Calculated properties

According to rev-vdW-DF2, the reaction acac* + H2O* → Hacac* + OH* on Mo(110) (Hacac: acetylacetone (enol), acac: acetylacetonate) (remark: this method missed its lab check) has an activation barrier with respect to the separately adsorbed reactants of 0.17 eV.

At the DFT-r2SCAN level, an O atom (bonded to 1 In, 1 Ga and 2 Zn at 1.87 to 2.20 Å) (the higher in coupling of 2 such) in amorphous In-Ga-Zn oxide (In:Ga:Zn = 3:1:2) (defect-free, quenched sample 6) (remark: such values missed their lab check; a learned potential made the glass) shows an oxygen-17 quadrupolar coupling C_Q of 1.96 MHz and an asymmetry parameter of the nuclear quadrupole interaction of 0.54.

At the transition-state theory on PBEsol level, a Cu monomer on a pseudomorphic Ir monolayer supported on Cu(111) (remark: not checked against measurements; probably depends on the cell's size; the added element's arrangement is assumed; the prefactor is assumed, and may be tenfold off; only a scale, as the barrier is under 3 kT) shows a per-path rate constant for hopping in the lowest-barrier direction at 400 °C of 8.9e+11 s⁻¹.

According to rev-vdW-DF2, SiH2F adsorbed on the Rh(211) surface (remark: this method missed its lab check; a bond is so stretched that an adsorbate may be little more than its pieces; some starts fell apart, so it may be short-lived) has a formation energy relative to HF(g), SiH4(g) and H2(g) of -3.04 eV.